Crystal, Symmetry, System, Theory, Result, experiment
rhombohedral ordered Cd0.8Zn0.2Te, "R3m, #160", -, r²SCAN, lattice constant a 4.570 angstrom; lattice parameter c 56.21 angstrom; density ρ 5.649 g/cm^3; mean NN distance 2.780 angstrom, -
tetragonal Cd4SnS5, "I4/mmm, #139", 0.5 GPa, r²SCAN, lattice constant a 3.909 angstrom; lattice parameter c 27.41 angstrom; density ρ 5.778 g/cm^3; mean NN distance 2.702 angstrom; min. S–1NN distance 2.685 angstrom; largest S–ligand distance in the first coordination shell 2.827 angstrom, -
trigonal ZnCd2Se3, "P3m1, #156", -3% [0001] uniaxial strain, HSE06, lattice constant a 4.272 angstrom; lattice parameter c 20.26 angstrom; density ρ 5.469 g/cm^3; mean NN distance 2.550 angstrom; min. Cd–1NN distance 2.620 angstrom; largest Cd–ligand distance in the first coordination shell 2.631 angstrom, -
rhombohedral diarsenic triselenide, "R-3m, #166", +1.2% biaxial strain parallel to (0001), HSE06+D3, lattice constant a 3.787 angstrom; lattice parameter c 27.88 angstrom; density ρ 5.563 g/cm^3; mean NN distance 2.645 angstrom; min. Se–1NN distance 2.610 angstrom; largest Se–ligand distance in the first coordination shell 2.786 angstrom, unstrained As2Se3 (amorphous): density 4.55 g/cm³